Computed values

Task: estimate the r²SCAN result for GeS3 (space group P212121).
Answer: ρ 2.80 g cm⁻³ and cohesion energy 3.39 eV/atom
As measured, GeS3 (amorphous) has a density of 2.5 g/cm³.

Q: What does r2SCAN+U give for CuSO4 (space group Pnma)?
A: The largest atomic magnetic moment is 0.76 Bohr magnetons, the μ_0M_s is 0.00 T and the FM stabilisation energy against the most favourable competing order is -10 meV per magnetic atom.
Experimentally, it has an ordered moment of 0.83 μB (for Cu, 4.2 K).